Q: What does DFT-PBEsol give for Cr3 Fe5 [Cmmm] (-2% biaxial strain in the (001) plane) (remark: doubtful)?
A: The calculated band-gap energy is 0.00 eV.

Q: What does DFT-r2SCAN give for Fr3YLu2S6 [C2/m] (at 4 GPa)?
A: The calculated band-gap energy is 2.26 eV.

Q: What does DFT-HSE06 give for Bi4 Li1 Pt3 Sr2 [P-4m2]?
A: The calculated band-gap energy is 0.00 eV.

Task: estimate the MS-PBEl result for Ag2 Al2 S3 Te1 [C2] (+0.8% uniaxial strain along [001]).
Answer: calculated band-gap energy 1.96 eV

Q: What does DFT-PBEsol give for Nb2 Pt1 Zr1 [Ama2] (at 3 GPa)?
A: The calculated band-gap energy is 0.00 eV.

Q: What does DFT-HSE06 give for F34 Fe7 Sn7 [C2/m] (remark: not the ground state)?
A: The calculated band-gap energy is 1.50 eV.

Q: What does GW (G0W0 from r²SCAN) give for As1 B4 P3 [P3m1] (+3.6% shear strain between [11-20] and [1-100])?
A: The calculated band-gap energy is 1.17 eV.

Q: What does HSE06+D3(BJ) give for C20H16Br4InS8Se8 [P-1] (at 1 GPa)?
A: The calculated band-gap energy is 0.00 eV.

Task: estimate the TASK result for SnO (tin monoxide) [Pmn21] (-0.5% biaxial strain in the (100) plane).
Answer: calculated band-gap energy 2.37 eV
Experimentally, unstrained SnO (P4/nmm) has a band gap of 0.7 eV (indirect, approximate).

Q: What does DFT-PBEsol give for HgCd3S3Te [R3m] (on the lattice of HgZn3S3Te)?
A: The calculated band-gap energy is 0.00 eV.

Task: estimate the BLYP result for zinc-blende cobalt mononitride.
Answer: calculated band-gap energy 0.00 eV

Task: estimate the r²SCAN+D3(BJ) result for C18H14O2Se2 [P-1] (+0.75% biaxial strain in the (010) plane).
Answer: calculated band-gap energy 0.79 eV